Simulation summary

With DD-PBE0 on HSE06 geometries, we obtain for a nearest-neighbor Se$_{Si}$–Se$_{Si}$ pair in c-Si (charge +1, spin 1/2, about D3d symmetry, nucleus: Si with 4 Si at 2.35 to 2.37 Å, 2.35 Å from the atom with the most spin, mean of 12 alike) (remark: probably depends on the cell's size; sensitive to the k-mesh; the isotropic part lacks core polarization) an A$_{iso}$(²⁹Si) of 3.11 MHz and an axial component b of the ²⁹Si hyperfine tensor (A∥ = a + 2b) of -0.30 MHz.